DFT results

Crystal & Symmetry & Functional & Result \\
\hline
K2UI2Cl4 & C2/m & r2SCAN+U & absolute value of the spin moment μ$_S$ at the U site (SOC included) 1.76 μB; net spin magnetisation including spin-orbit coupling 1.90 μB per formula unit \\
tetragonal TaMnRa$_2$O$_6$ & I4/mmm & r2SCAN+U & absolute value of the spin moment μ$_S$ at the Mn site (SOC included) 3.35 μB \\
TlMnTiTe3 & P21/m & r2SCAN+rVV10 & absolute value of the spin moment μ$_S$ at the Mn site (SOC included) 4.06 μB; absolute value of the spin moment μ$_S$ at the Ti site (SOC included) 0.84 μB \\
Tl2HgUBr6 & P1 & r2SCAN+U & absolute value of the spin moment μ$_S$ at the U site (SOC included) 1.84 μB; net spin magnetisation including spin-orbit coupling 1.90 μB per formula unit \\
tetragonal Pd$_{15}$FeHf$_4$ & P4/mmm & DFT-r2SCAN & absolute value of the spin moment μ$_S$ at the Fe site (SOC included) 3.67 μB \\
orthorhombic Pt$_2$RhV & Ama2 & DFT-r2SCAN & absolute value of the spin moment μ$_S$ at the V site (SOC included) 0.85 μB; absolute value of the spin moment μ$_S$ at the Rh site (SOC included) 0.42 μB; absolute value of the spin moment μ$_S$ at the Pt site (SOC included) 0.13 μB; net spin magnetisation including spin-orbit coupling 0.25 μB per formula unit \\
Co2Ni3Pt3 & Pmmm & DFT-r2SCAN & absolute value of the spin moment μ$_S$ at the Co site (SOC included) 2.22 μB; absolute value of the spin moment μ$_S$ at the Ni site (SOC included) 0.91 μB; absolute value of the spin moment μ$_S$ at the Pt site (SOC included) 0.43 μB; net spin magnetisation including spin-orbit coupling 8.06 μB per formula unit \\
monoclinic UCeBa$_2$O$_6$ & C2/m & r2SCAN+U & absolute value of the spin moment μ$_S$ at the Ce site (SOC included) 0.93 μB; absolute value of the spin moment μ$_S$ at the U site (SOC included) 0.85 μB \\
cubic IrCo$_8$S$_8$ & Fm-3m & DFT-r2SCAN & absolute value of the spin moment μ$_S$ at the Co site (SOC included) 0.43 μB \\
TlPuCl6 & R-3 & r2SCAN+U & absolute value of the spin moment μ$_S$ at the Pu site (SOC included) 3.10 μB; net spin magnetisation including spin-orbit coupling 2.87 μB per formula unit \\
La12Fe6Bi & Im-3 & DFT-r2SCAN & absolute value of the spin moment μ$_S$ at the Fe site (SOC included) 2.32 μB; net spin magnetisation including spin-orbit coupling 2.40 μB per formula unit \\
monoclinic NpPa$_2$Rb$_3$Te$_6$ & C2/m & r2SCAN+rVV10 & absolute value of the spin moment μ$_S$ at the Pa site (SOC included) 1.36 μB; absolute value of the spin moment μ$_S$ at the Np site (SOC included) 3.80 μB \\
tetragonal CrPbCs$_2$Cl$_6$ & I4/m & r2SCAN+U+rVV10 & absolute value of the spin moment μ$_S$ at the Cr site (SOC included) 3.44 μB \\
tetragonal PuCs$_4$F$_{10}$ & I4/m & DFT-r2SCAN & absolute value of the spin moment μ$_S$ at the Pu site (SOC included) 2.29 μB; net spin magnetisation including spin-orbit coupling 1.87 μB per formula unit \\
trigonal NpCuKCl$_6$ & P-31c & r2SCAN+U+rVV10 & absolute value of the spin moment μ$_S$ at the Np site (SOC included) 2.73 μB; net spin magnetisation including spin-orbit coupling 2.87 μB per formula unit \\
orthorhombic Cu$_3$Pt$_2$Ni$_3$ & Pmmm & DFT-r2SCAN & absolute value of the spin moment μ$_S$ at the Pt site (SOC included) 0.19 μB; net spin magnetisation including spin-orbit coupling 2.66 μB per formula unit \\